Relaxed structures from a DFT study of the reaction P=O + H2 → P(H)-OH of one molecule with one P=O bond in phosphosilicate glass with one P to eight Si (modelled as Si32P4O74)

They can include metastable forms, forms that only their symmetry keeps from distorting, and reference structures, such as a clean host or a free molecule. Many lattices were held, and may come from another functional. Learned potentials proposed many of the starting structures, and made any amorphous part.

A cell of the film after the reaction (2 H, 74 O, 4 P and 32 Si atoms), relaxed in r2SCAN+rVV10:
112
Lattice="11.5615 0.1275 0.0346 0.1273 11.7925 -0.2104 0.0342 -0.2102 11.7808" pbc="T T T"
O 10.848 10.545 -0.153
O 5.065 10.522 0.226
O 9.548 2.648 0.418
O 9.363 8.424 0.403
O 1.692 10.827 0.948
O 10.994 6.573 1.18
O 3.736 3.774 1.331
O 1.586 5.317 1.45
O 5.784 8.225 1.603
Si 5.095 9.695 1.589
Si 9.818 7.618 1.718
Si 9.746 3.237 1.895
O 11.097 4.181 1.926
O 3.947 6.401 2.013
Si 3.076 5.047 2.103
P 0.179 5.466 2.13
O 3.599 9.449 2.141
O 8.446 4.114 2.277
O 8.646 6.733 2.338
Si 2.25 10.301 2.367
O 5.922 10.733 2.533
O 6.345 5.734 2.613
Si 5.335 6.996 2.59
O 9.94 2.019 2.905
O 10.335 8.577 2.867
O 10.603 11.208 2.869
Si 7.899 5.465 2.969
O 1.117 9.402 3.046
O 2.663 11.521 3.34
O 0.151 5.921 3.512
Si 11.128 9.797 3.489
O 8.08 9.948 3.65
O 2.874 4.757 3.661
P 6.825 10.675 3.79
Si 10.417 0.826 3.863
O 2.697 2.249 4.093
O 5.252 7.621 4.096
O 6.822 0.406 4.338
O 0.351 0.981 4.351
Si 1.962 0.879 4.505
O 8.102 5.298 4.561
Si 2.375 3.693 4.747
O 5.881 10.101 4.902
O 9.351 0.782 5.096
O 0.809 3.713 5.113
O 11.059 9.948 5.098
O 7.567 2.777 5.184
Si 7.819 1.202 5.352
Si 5.645 8.542 5.365
Si 8.327 4.141 5.671
O 9.883 3.778 5.818
O 1.899 9.178 5.875
O 2.256 0.66 6.086
O 3.19 3.98 6.11
O 6.983 8.014 6.094
O 2.839 6.63 6.186
Si 11.374 3.566 6.386
O 4.438 8.659 6.417
Si 0.448 9.738 6.364
Si 2.91 8.186 6.649
O 7.276 0.701 6.837
Si 3.519 5.34 6.907
O 5.13 5.492 6.93
O 0.109 1.969 6.984
O 7.642 4.661 7.033
O 0.548 11.158 7.145
Si 1.178 0.798 7.299
O 11.404 8.829 7.442
O 0.105 4.495 7.519
O 9.194 7.496 7.487
Si 7.642 7.913 7.567
O 8.981 2.125 7.945
Si 6.432 5.319 7.867
P 7.855 1.219 8.191
O 2.517 8.302 8.199
O 7.55 9.317 8.338
O 2.96 5.254 8.4
O 6.853 6.782 8.412
Si 10.466 7.959 8.377
O 1.975 1.15 8.666
O 8.215 -0.043 9.007
O 6.659 1.857 8.97
Si 11.282 5.102 9.041
O 11.261 6.708 8.96
H 10.153 2.266 9.117
O 6.079 4.407 9.149
Si 7.54 10.469 9.443
O 9.871 4.492 9.527
O 10.035 8.825 9.656
O 6.004 10.853 9.658
Si 2.626 8.371 9.793
Si 2.435 5.363 9.913
Si 6.554 3.141 10.008
O 0.972 4.661 10.014
O 10.366 2.242 10.087
O 4.119 8.931 10.095
O 3.585 11.499 10.109
Si 2.292 0.817 10.216
O 2.42 6.901 10.41
O 1.503 9.347 10.418
Si 4.687 10.399 10.457
O 8.011 3.39 10.659
P 9.59 3.394 10.832
O 3.516 4.615 10.823
O 0.953 0.177 10.859
O 8.269 10.164 10.851
O 2.835 2.097 11.045
O 5.418 2.812 11.109
Si 9.677 9.385 11.114
Si 0.889 10.526 11.35
Si 3.89 3.224 11.525
H 10.007 4.468 11.616

A cell of the film after the reaction (2 H, 74 O, 4 P and 32 Si atoms), relaxed in r2SCAN+rVV10:
112
Lattice="11.5251 -0.2075 0.1174 -0.204 11.3472 0.2688 0.1155 0.2684 11.8634" pbc="T T T"
Si 1.717 0.263 0.259
O 1.087 5.982 0.319
O 9.176 0.421 0.374
Si 7.19 7.112 0.48
P 7.554 0.598 0.56
O 9.737 3.261 0.816
Si 3.04 2.767 1.235
O 2.009 1.511 1.255
O 7.841 5.865 1.258
O 1.666 10.193 1.287
O 7.29 8.437 1.426
O 2.342 4.138 1.737
Si 1.885 5.679 1.681
O 3.151 6.696 1.747
O 6.523 10.948 1.751
O 7.883 1.588 1.871
O 4.769 8.905 1.941
Si 9.064 2.649 2.152
Si 6.283 9.426 2.237
O 4.241 2.469 2.289
O 0.026 8.481 2.64
Si 8.377 5.54 2.742
Si 3.751 7.876 2.679
Si 1.256 9.534 2.695
O 0.852 5.952 2.877
O 9.785 6.288 2.898
O 8.48 3.936 2.95
O 10.235 1.998 3.079
O 2.533 8.742 3.292
Si 11.225 6.803 3.374
O 0.916 10.768 3.679
Si 4.618 2.782 3.826
O 6.514 9.507 3.83
O 7.3 6.03 3.863
O 4.534 7.188 3.905
O 5.378 4.196 3.955
O 5.608 1.672 4.448
O 0.823 2.866 4.425
Si 10.845 2.004 4.566
O 3.245 2.714 4.729
Si 6.431 5.058 4.838
O 11.213 6.856 4.977
O 11.03 0.487 5.124
Si 0.489 10.931 5.213
P 1.971 3.34 5.391
Si 6.501 9.587 5.438
O 9.92 2.904 5.537
Si 4.679 7.216 5.505
O 2.038 4.774 5.599
O 7.48 4.172 5.674
O 0.068 9.499 5.806
Si 6.194 1.228 5.888
O 5.544 5.911 5.9
O 8.005 9.216 5.888
O 5.463 8.509 6.027
O 3.177 7.351 6.107
O 6.008 10.97 6.114
O 1.735 11.427 6.135
O 7.726 1.668 6.179
Si 8.504 3.086 6.285
Si 11.313 7.747 6.286
O 1.747 2.51 6.724
O 5.268 1.947 7.035
O 9.891 7.728 7.041
O 0.953 7.33 7.114
Si 1.771 0.948 7.223
Si 8.813 8.921 7.242
P 2.457 7.188 7.469
O 9.518 10.321 7.659
O 8.82 3.556 7.801
O 0.39 0.518 7.96
O 2.863 6.032 8.246
O 2.778 8.545 8.228
O 2.96 0.688 8.261
O 7.838 8.458 8.425
Si 5.19 2.557 8.539
O 7.793 5.822 8.755
Si 10.579 10.608 8.823
O 3.837 3.373 8.909
O 6.451 3.488 8.863
Si 7.889 4.222 8.952
O 11.203 9.114 9.158
Si 7.385 7.259 9.377
O 5.769 7.331 9.466
Si 3.794 0.362 9.612
O 5.151 1.267 9.569
Si 3.035 8.913 9.797
O 4.044 10.16 9.85
O 0.664 7.203 9.857
O 9.838 11.164 10.126
O 1.893 4.679 10.238
Si 3.428 4.17 10.266
P 0.239 8.643 10.345
O 8.501 3.95 10.412
O 10.528 2.291 10.498
O 1.62 9.395 10.464
O 4.511 5.307 10.582
O 10.89 4.913 10.707
Si 0.816 5.783 10.702
Si 4.883 6.841 10.726
O 3.532 7.715 10.724
O 2.895 0.615 10.909
O 7.986 7.502 10.873
H 6.319 1.734 10.993
Si 10.429 0.786 11.084
Si 9.938 3.68 11.082
O 0.329 0.599 11.571
O 3.623 3.192 11.56
O 10.915 8.509 11.635
H 7.285 11.382 11.553
O 6.787 2.037 11.796
O 5.733 7.063 12.08

A cell of the film with the gas or its products, at a minimum along the reaction's path (2 H, 74 O, 4 P and 32 Si atoms), relaxed in r2SCAN+rVV10:
112
Lattice="12.0731 -0.0934 -0.0073 -0.094 11.4388 0.0469 -0.0072 0.0464 11.8446" pbc="T T T"
O 0.399 0.653 0.089
O 3.045 1.053 0.059
Si 4.113 5.939 0.138
O 5.588 1.654 0.25
O 1.341 3.082 0.309
O 9.946 11.017 0.319
Si 7.16 1.401 0.417
O 7.619 4.818 0.421
Si 8.578 10.176 0.372
O 7.344 11.222 0.509
Si 1.621 1.518 0.629
Si 1.46 4.622 0.712
P 6.974 6.081 0.742
O 4.048 9.871 0.704
O 10.002 2.736 0.761
O 3.02 5.015 0.877
O 5.446 5.995 1.092
O 8.619 9.228 1.689
O 7.652 2.159 1.775
O 7.615 6.792 1.995
O 6.067 8.825 2.007
Si 4.676 9.602 2.146
O 1.607 1.264 2.216
Si 9.163 2.623 2.153
O 0.717 4.821 2.159
O 0.745 7.388 2.344
Si 7.522 8.359 2.487
O 4.921 11.023 2.913
O 9.382 4.004 2.99
P 0.571 6.118 3.03
O 9.675 1.455 3.138
O 3.689 8.685 3.063
Si 1.135 0.356 3.441
O 11.554 11.308 3.542
O 1.817 10.4 3.555
O 11.232 5.833 3.681
O 7.723 8.524 4.083
Si 10.284 0.397 4.171
Si 10.311 4.576 4.18
O 1.629 5.847 4.172
Si 2.818 9.373 4.253
O 9.161 10.643 4.534
Si 5.063 11.137 4.526
O 1.543 1.293 4.691
O 11.337 3.456 4.764
O 4.825 1.243 4.909
O 6.551 10.742 4.968
O 2.028 8.284 5.147
Si 7.889 9.825 5.068
O 3.903 10.195 5.172
O 4.007 6.632 5.317
Si 2.374 6.713 5.331
H 11.165 8.434 5.306
O 9.384 5.072 5.416
O 10.625 1.087 5.603
H 10.901 8.357 6
Si 11.213 2.51 6.088
O 5.115 3.348 6.119
Si 1.708 1.407 6.262
P 4.695 1.863 6.341
O 3.168 1.995 6.625
O 6.1 5.683 6.584
Si 4.998 6.855 6.595
O 8.052 9.416 6.637
O 1.85 6.08 6.729
O 5.81 8.231 6.661
O 0.57 2.39 6.827
O 7.651 3.604 6.805
Si 9.082 4.351 6.842
O 1.483 11.312 6.886
O 10.215 3.23 7.126
Si 6.174 4.157 7.08
O 5.445 1.181 7.387
Si 6.877 8.945 7.663
O 4.053 6.826 7.918
O 9.084 5.413 8.048
O 3.501 10.524 8.033
Si 2.682 5.979 8.121
P 2.015 10.912 8.302
O 6.121 10.161 8.406
O 3.135 4.469 8.496
O 5.749 4.056 8.628
O 1.264 9.57 8.621
O 7.431 7.967 8.839
Si 4.724 10.453 9.14
O 1.931 0.522 9.262
O 11.398 5.615 9.27
O 1.833 6.589 9.327
Si 4.386 4.142 9.497
Si 9.808 5.417 9.496
O 4.851 0.276 10.066
Si 0.451 6.457 10.146
O 4.319 9.166 10.054
O 4.069 2.779 10.236
O 9.611 4.011 10.242
Si 0.624 9.412 10.152
O 11.521 10.412 10.214
O 9.233 6.711 10.29
Si 8.043 7.801 10.33
O 10.531 1.507 10.363
O -0.051 7.971 10.381
O 4.533 5.354 10.563
O 8.451 9.259 10.903
O 8.021 2.039 11.018
Si 9.536 2.621 11.038
Si 11.163 0.207 11.108
Si 4.363 1.436 11.064
O 1.89 9.507 11.157
O 6.953 7.202 11.419
Si 3.411 9 11.38
O 0.715 5.622 11.494
O 3.477 7.449 11.812

A cell of the film with the gas or its products, at a minimum along the reaction's path (2 H, 74 O, 4 P and 32 Si atoms), relaxed in r2SCAN+rVV10:
112
Lattice="12.0731 -0.0934 -0.0073 -0.094 11.4388 0.0469 -0.0072 0.0464 11.8446" pbc="T T T"
O 0.302 0.848 0.019
O 2.955 1.085 0.08
O 3.424 7.439 0.061
Si 4.056 5.976 0.264
O 5.508 1.58 0.37
Si 8.576 10.169 0.425
O 9.935 11.028 0.383
Si 7.09 1.36 0.467
O 7.555 4.833 0.491
O 7.318 11.19 0.531
Si 1.554 1.544 0.708
O 9.915 2.716 0.715
O 1.334 3.137 0.676
P 6.936 6.11 0.807
O 3.978 9.893 0.815
Si 1.422 4.72 0.919
O 2.998 5.09 1.079
O 5.415 6.065 1.177
O 7.616 2.099 1.819
O 8.631 9.24 1.759
O 0.654 7.365 1.87
O 6.075 8.898 2.041
Si 9.132 2.586 2.137
O 7.595 6.823 2.053
H 0.636 8.307 2.104
O 1.554 0.984 2.212
O 0.588 5.096 2.25
Si 4.682 9.658 2.228
Si 7.51 8.388 2.545
O 9.321 3.959 2.978
O 4.912 11.099 2.958
O 9.718 1.415 3.082
P 0.446 6.447 3.187
O 3.765 8.738 3.22
Si 1.08 0.19 3.495
O 11.494 11.173 3.605
O 11.057 5.894 3.668
O 1.699 10.191 3.664
O 1.767 6.002 4.036
H 0.281 7.604 3.983
O 7.682 8.548 4.145
Si 10.25 0.385 4.18
Si 10.24 4.579 4.151
Si 2.873 9.395 4.415
O 9.103 10.671 4.591
Si 5.06 11.261 4.564
O 1.541 1.167 4.689
O 11.315 3.503 4.74
O 4.909 1.382 4.934
O 6.511 10.771 5.022
Si 7.84 9.85 5.131
O 3.851 10.402 5.24
O 4.123 6.54 5.329
Si 2.493 6.664 5.329
O 9.278 5.002 5.397
O 2.229 8.272 5.372
O 10.613 1.125 5.577
Si 11.21 2.548 6.055
Si 1.696 1.379 6.256
O 5.087 3.421 6.274
P 4.69 1.922 6.394
O 3.148 1.996 6.595
Si 5.037 6.83 6.65
O 6.185 5.707 6.726
O 1.921 5.934 6.664
O 5.779 8.248 6.719
O 8.008 9.451 6.7
O 0.576 2.407 6.765
Si 9.066 4.341 6.863
O 1.446 11.314 6.946
O 7.646 3.569 6.952
O 10.232 3.247 7.125
Si 6.192 4.179 7.23
O 5.403 1.192 7.434
Si 6.839 8.965 7.728
O 4.035 6.792 7.93
O 9.117 5.449 8.03
Si 2.67 5.926 8.111
O 3.462 10.533 8.098
P 1.978 10.929 8.366
O 6.074 10.168 8.481
O 3.132 4.448 8.58
O 1.237 9.584 8.698
O 5.754 4.11 8.776
O 7.402 7.988 8.898
O 1.76 6.588 9.242
Si 4.678 10.468 9.21
O 1.894 0.55 9.312
O 11.365 5.566 9.369
Si 9.768 5.403 9.513
Si 4.367 4.176 9.612
O 4.799 0.3 10.122
O 4.265 9.196 10.144
O 9.48 3.978 10.198
Si 0.458 6.417 10.18
Si 0.59 9.401 10.219
O 10.354 1.45 10.314
O 4.076 2.809 10.348
O 9.191 6.687 10.32
O 11.485 10.397 10.293
Si 8.024 7.798 10.382
O -0.039 7.938 10.448
O 4.449 5.386 10.682
O 7.88 2.039 11.041
Si 9.405 2.596 11.007
O 8.475 9.24 10.964
Si 11.09 0.237 11.111
Si 4.307 1.441 11.141
O 1.832 9.535 11.258
O 0.824 5.561 11.482
O 6.93 7.222 11.477
Si 3.361 9.03 11.47

A cell of the film after the reaction (2 H, 74 O, 4 P and 32 Si atoms), relaxed in r2SCAN+rVV10:
112
Lattice="12.0731 -0.0934 -0.0073 -0.094 11.4388 0.0469 -0.0072 0.0464 11.8446" pbc="T T T"
O 0.32 0.781 0.072
O 2.963 1.097 0.083
O 3.427 7.429 0.058
Si 4.058 5.963 0.244
O 5.519 1.601 0.353
Si 8.563 10.166 0.424
O 9.923 11.022 0.383
Si 7.097 1.364 0.463
O 7.563 4.829 0.496
O 7.308 11.189 0.53
O 1.299 3.129 0.631
Si 1.561 1.543 0.715
O 9.925 2.718 0.741
P 6.933 6.101 0.809
O 3.964 9.889 0.817
Si 1.409 4.709 0.894
O 2.992 5.06 1.029
O 5.41 6.044 1.17
O 7.614 2.099 1.82
O 8.616 9.236 1.757
O 0.674 7.354 1.856
O 6.06 8.886 2.037
O 7.582 6.818 2.058
H 0.649 8.297 2.081
O 1.59 1.042 2.24
Si 9.128 2.582 2.154
O 0.604 5.085 2.243
Si 4.67 9.65 2.228
Si 7.496 8.384 2.545
O 9.314 3.95 3.001
O 4.909 11.089 2.962
O 9.698 1.404 3.1
P 0.453 6.441 3.175
O 3.75 8.731 3.217
Si 1.099 0.229 3.506
O 11.514 11.203 3.599
O 11.062 5.884 3.65
O 1.727 10.235 3.676
O 1.763 6.002 4.039
H 0.276 7.604 3.961
O 7.669 8.553 4.145
Si 10.261 0.381 4.189
Si 10.246 4.58 4.158
Si 2.877 9.4 4.42
O 9.135 10.647 4.6
Si 5.07 11.254 4.568
O 1.538 1.201 4.711
O 11.319 3.503 4.753
O 4.885 1.372 4.935
O 6.538 10.8 5.013
Si 7.849 9.853 5.131
O 4.111 6.555 5.328
Si 2.481 6.675 5.33
O 3.883 10.373 5.254
O 9.297 5.022 5.407
O 2.209 8.281 5.365
O 10.617 1.123 5.587
Si 11.207 2.548 6.069
Si 1.693 1.394 6.279
O 5.082 3.421 6.255
P 4.686 1.922 6.393
O 3.147 2.004 6.619
Si 5.03 6.839 6.646
O 6.174 5.711 6.713
O 1.911 5.948 6.667
O 5.777 8.254 6.716
O 8.006 9.451 6.701
O 0.567 2.413 6.795
O 7.639 3.573 6.918
Si 9.061 4.344 6.861
O 1.448 11.321 6.951
O 10.22 3.245 7.131
Si 6.187 4.181 7.208
O 5.411 1.199 7.43
Si 6.837 8.965 7.728
O 4.03 6.803 7.929
O 9.09 5.437 8.043
Si 2.668 5.934 8.109
O 3.461 10.532 8.104
P 1.976 10.927 8.37
O 6.074 10.17 8.482
O 3.134 4.454 8.565
O 1.232 9.583 8.694
O 5.756 4.104 8.756
O 7.396 7.984 8.897
O 1.762 6.587 9.249
Si 4.679 10.467 9.214
O 1.89 0.544 9.322
O 11.358 5.575 9.342
Si 9.764 5.401 9.515
Si 4.371 4.176 9.594
O 4.8 0.301 10.123
O 4.269 9.194 10.148
O 9.5 3.982 10.219
Si 0.446 6.418 10.168
Si 0.585 9.397 10.214
O 10.4 1.464 10.345
O 4.072 2.811 10.331
O 9.188 6.687 10.322
O 11.482 10.394 10.295
Si 8.017 7.793 10.382
O -0.052 7.937 10.435
O 4.464 5.39 10.66
O 7.91 2.031 11.046
Si 9.431 2.599 11.028
O 8.462 9.237 10.963
Si 11.101 0.226 11.132
Si 4.311 1.45 11.135
O 1.829 9.519 11.251
O 0.792 5.559 11.474
O 6.926 7.213 11.478
Si 3.359 9.022 11.469

A cell of the film with the gas or its products, at a minimum along the reaction's path (2 H, 74 O, 4 P and 32 Si atoms), relaxed in r2SCAN+rVV10:
112
Lattice="11.5251 -0.2075 0.1174 -0.204 11.3472 0.2688 0.1155 0.2684 11.8634" pbc="T T T"
O 5.586 6.842 0.233
O 8.97 0.097 0.338
Si 1.607 0.435 0.287
O 1.077 5.908 0.347
Si 7.17 7.175 0.416
P 7.617 0.804 0.749
O 9.708 3.165 0.824
O 7.871 5.963 1.212
O 2.04 1.639 1.283
Si 3.141 2.833 1.311
O 7.289 8.513 1.345
O 1.598 10.343 1.27
O 6.466 11 1.455
Si 1.911 5.725 1.705
O 3.094 6.838 1.744
O 2.492 4.23 1.81
O 4.781 8.99 1.957
O 8.012 1.536 2.097
Si 6.301 9.522 2.139
Si 9.126 2.739 2.253
O 4.284 2.482 2.413
O 0.06 8.499 2.535
Si 8.366 5.647 2.71
Si 3.722 7.993 2.684
Si 1.215 9.629 2.659
O 8.455 4.035 2.924
O 0.854 5.964 2.888
O 9.791 6.349 2.908
O 10.31 2.168 3.183
Si 11.248 6.855 3.338
O 2.53 8.914 3.272
O 6.638 9.738 3.703
O 0.761 10.811 3.663
O 7.275 6.135 3.815
Si 4.658 2.853 3.939
O 4.447 7.258 3.915
O 5.381 4.29 4.031
O 5.698 1.782 4.537
O 0.891 2.911 4.539
Si 10.89 2.122 4.685
O 3.307 2.759 4.868
Si 6.452 5.186 4.857
O 11.283 6.969 4.933
O 11.001 0.581 5.194
Si 0.434 10.996 5.22
Si 6.621 9.702 5.321
P 2.026 3.361 5.535
Si 4.691 7.356 5.501
O 9.983 3.062 5.632
O 7.544 4.331 5.672
O 1.935 0.127 5.805
O 2.079 4.791 5.77
O 8.099 9.231 5.772
O 5.588 6.075 5.905
O 5.51 8.679 5.859
O 0.027 9.579 5.86
Si 6.303 1.304 5.959
O 6.23 11.062 6.082
O 3.245 7.53 6.214
O 7.801 1.838 6.26
Si 11.334 7.802 6.277
Si 8.551 3.267 6.357
O 1.775 2.483 6.834
O 9.887 7.711 6.981
O 5.334 1.862 7.137
O 0.975 7.381 7.097
Si 1.789 0.885 7.231
Si 8.797 8.894 7.183
P 2.465 7.261 7.53
O 9.483 10.258 7.735
O 0.411 0.395 7.949
O 8.832 3.781 7.862
O 2.979 0.535 8.231
O 2.874 6.075 8.256
O 7.723 8.39 8.255
O 2.686 8.586 8.378
Si 5.269 2.405 8.674
O 7.358 5.809 8.752
H 9.903 6.428 8.819
Si 10.619 10.477 8.846
O 3.946 3.3 8.988
O 6.562 3.282 8.984
Si 7.81 4.287 9.026
O 11.205 8.955 9.131
Si 7.199 7.315 9.31
H 9.771 6.36 9.546
O 5.609 7.574 9.502
O 5.089 1.115 9.646
Si 3.683 0.332 9.682
O 0.67 7.047 9.865
Si 2.883 8.858 9.98
O 3.843 10.121 10.161
O 9.989 10.972 10.227
Si 3.595 4.14 10.326
O 2.062 4.638 10.298
P 0.119 8.447 10.351
O 10.117 2.159 10.455
O 8.527 4.263 10.465
O 4.663 5.322 10.516
O 11.062 4.618 10.741
Si 0.896 5.648 10.729
Si 4.835 6.885 10.748
O 1.44 9.252 10.65
O 2.627 0.782 10.814
O 3.4 7.606 10.826
O 7.884 7.553 10.775
Si 10.285 0.707 11.132
Si 9.859 3.626 11.085
O 10.676 8.217 11.548
O 7.188 1.96 11.6
O 3.817 3.24 11.671
O 0.157 0.851 11.797

A cell of the film with the gas or its products, at a minimum along the reaction's path (2 H, 74 O, 4 P and 32 Si atoms), relaxed in r2SCAN+rVV10:
112
Lattice="11.5251 -0.2075 0.1174 -0.204 11.3472 0.2688 0.1155 0.2684 11.8634" pbc="T T T"
O 5.576 6.844 0.245
Si 1.597 0.43 0.31
O 8.975 0.15 0.399
O 1.048 5.991 0.355
Si 7.154 7.177 0.461
P 7.594 0.817 0.779
O 9.636 3.225 0.875
O 2.01 1.636 1.315
Si 3.077 2.861 1.309
O 7.831 5.955 1.264
O 1.573 10.338 1.298
O 7.265 8.505 1.404
O 6.465 10.998 1.489
Si 1.867 5.761 1.718
O 2.405 4.248 1.81
O 3.078 6.843 1.769
O 4.757 9.004 1.981
O 7.946 1.575 2.125
Si 6.279 9.528 2.183
Si 9.071 2.765 2.297
O 4.262 2.543 2.38
O 0.014 8.541 2.627
Si 3.701 8.002 2.708
Si 1.194 9.649 2.701
Si 8.332 5.662 2.765
O 0.821 6.009 2.91
O 9.755 6.374 2.936
O 8.419 4.053 3.002
O 10.266 2.173 3.201
O 2.505 8.915 3.3
Si 11.205 6.879 3.393
O 0.778 10.856 3.691
O 6.596 9.75 3.751
Si 4.629 2.869 3.918
O 7.248 6.155 3.875
O 4.438 7.273 3.937
O 5.361 4.298 4.053
O 5.651 1.78 4.519
O 0.845 2.961 4.546
Si 10.856 2.143 4.7
O 3.263 2.754 4.819
Si 6.418 5.191 4.899
O 11.208 6.945 4.995
O 10.983 0.607 5.212
Si 0.405 11.013 5.241
Si 6.573 9.719 5.371
P 2.011 3.385 5.514
Si 4.662 7.36 5.526
O 9.938 3.069 5.65
O 7.501 4.34 5.73
O 2.109 4.813 5.748
O 8.056 9.271 5.83
O -0.041 9.589 5.831
O 1.893 0.119 5.86
O 5.538 6.07 5.943
O 5.487 8.671 5.909
Si 6.241 1.326 5.957
O 6.138 11.077 6.119
O 7.753 1.829 6.242
O 3.206 7.543 6.217
Si 11.276 7.823 6.314
Si 8.507 3.253 6.378
O 1.772 2.513 6.816
O 5.287 1.946 7.122
O 0.948 7.454 7.124
O 9.853 7.757 7.069
Si 8.777 8.961 7.236
Si 1.759 0.929 7.256
P 2.435 7.308 7.543
H 0.425 4.823 7.704
O 9.476 10.34 7.729
O 8.79 3.712 7.9
O 0.373 0.496 7.993
H 11.257 4.446 8.043
O 2.948 0.585 8.258
O 2.819 6.119 8.279
O 7.724 8.507 8.353
O 2.697 8.633 8.375
Si 5.196 2.506 8.655
O 7.556 5.897 8.738
Si 10.577 10.574 8.869
O 3.84 3.354 8.976
O 6.444 3.457 8.953
Si 7.792 4.326 9.031
O 11.182 9.063 9.165
Si 7.249 7.357 9.354
O 5.644 7.519 9.509
O 5.065 1.212 9.634
Si 3.685 0.385 9.693
O 0.56 7.124 9.878
Si 2.903 8.917 9.973
O 3.874 10.175 10.137
O 9.902 11.063 10.23
Si 3.483 4.188 10.318
O 1.95 4.698 10.297
P 0.103 8.551 10.378
O 10.136 2.228 10.525
O 8.442 4.242 10.497
O 4.573 5.344 10.54
O 1.461 9.305 10.641
Si 0.806 5.73 10.748
O 10.944 4.744 10.807
Si 4.826 6.895 10.759
O 7.902 7.572 10.835
O 3.419 7.67 10.823
O 2.643 0.782 10.856
Si 9.797 3.683 11.138
Si 10.268 0.756 11.166
O 7.156 1.941 11.606
O 10.693 8.38 11.604
O 3.7 3.271 11.652
O 0.156 0.838 11.788

A cell of the film after the reaction (2 H, 74 O, 4 P and 32 Si atoms), relaxed in r2SCAN+rVV10:
112
Lattice="11.5251 -0.2075 0.1174 -0.204 11.3472 0.2688 0.1155 0.2684 11.8634" pbc="T T T"
O 8.968 0.037 0.296
Si 1.606 0.406 0.269
O 1.043 5.847 0.33
Si 7.108 7.104 0.465
P 7.619 0.747 0.717
O 9.711 3.156 0.816
O 7.819 5.886 1.235
O 1.615 10.309 1.24
O 2.053 1.609 1.263
Si 3.15 2.806 1.289
O 7.268 8.439 1.386
O 6.482 10.941 1.45
Si 1.896 5.691 1.682
O 3.085 6.801 1.713
O 2.487 4.197 1.796
O 4.77 8.957 1.948
O 8.019 1.496 2.055
Si 9.127 2.701 2.233
Si 6.287 9.481 2.158
O 4.314 2.46 2.372
O 0.044 8.488 2.529
Si 1.219 9.605 2.632
Si 8.373 5.594 2.721
Si 3.71 7.948 2.663
O 9.8 6.315 2.825
O 8.46 3.986 2.936
O 0.858 5.961 2.88
O 10.312 2.129 3.155
Si 11.237 6.837 3.325
O 2.518 8.866 3.253
O 0.791 10.801 3.63
O 6.627 9.699 3.717
O 7.319 6.104 3.848
Si 4.685 2.829 3.897
O 4.455 7.215 3.886
O 5.426 4.257 3.996
O 5.704 1.746 4.513
O 0.891 2.881 4.497
Si 10.892 2.09 4.656
O 3.319 2.76 4.797
Si 6.468 5.148 4.862
O 11.188 6.947 4.919
O 10.987 0.543 5.143
Si 0.442 10.981 5.184
Si 6.596 9.656 5.338
P 2.043 3.386 5.447
Si 4.674 7.306 5.478
O 9.987 3.027 5.612
O 2.089 4.826 5.61
O 7.543 4.29 5.696
O 1.913 0.162 5.782
O 8.062 9.175 5.811
O 0.056 9.551 5.808
Si 6.303 1.268 5.938
O 5.578 6.031 5.892
O 5.482 8.631 5.857
O 6.202 11.023 6.083
O 7.81 1.784 6.228
O 3.224 7.477 6.171
Si 8.558 3.213 6.349
Si 11.322 7.786 6.264
O 1.833 2.56 6.779
O 0.96 7.316 7.047
O 9.903 7.737 7.028
O 5.346 1.845 7.115
Si 1.77 0.968 7.183
Si 8.815 8.924 7.212
P 2.45 7.188 7.491
O 9.472 10.335 7.672
O 0.33 0.624 7.859
O 8.835 3.702 7.865
O 2.92 0.547 8.199
O 2.86 5.976 8.177
O 2.679 8.492 8.35
O 7.812 8.441 8.369
Si 5.264 2.362 8.659
Si 10.647 10.6 8.744
O 7.527 5.823 8.77
O 11.406 9.168 8.922
O 3.933 3.242 8.973
O 6.53 3.298 8.964
Si 7.825 4.25 9.02
Si 7.279 7.306 9.354
O 5.686 7.528 9.513
Si 3.626 0.294 9.641
O 5.061 1.043 9.595
H 10.283 7.472 9.629
O 0.747 6.945 9.793
Si 2.74 8.785 9.969
O 3.69 10.072 10.134
P 11.433 8.107 10.153
O 10.008 10.967 10.17
Si 3.596 4.093 10.303
O 2.053 4.553 10.296
O 4.654 5.292 10.447
O 10.138 2.132 10.456
O 8.505 4.194 10.474
O 1.28 9.071 10.599
O 11.031 4.617 10.705
Si 0.903 5.593 10.695
Si 4.821 6.852 10.704
O 2.596 0.79 10.782
O 3.398 7.57 10.788
O 7.936 7.536 10.86
Si 10.298 0.67 11.108
Si 9.862 3.597 11.075
H 9.77 8.171 11.454
O 10.707 8.43 11.538
O 7.172 1.884 11.563
O 3.848 3.221 11.659
O 0.147 0.809 11.81
O 5.665 7.049 12.08
